Computed values

Formula & Symmetry & Functional & Bulk modulus K [GPa] \\
\hline
Pr2Co15Ga2 & R-3m & r²SCAN & 150 \\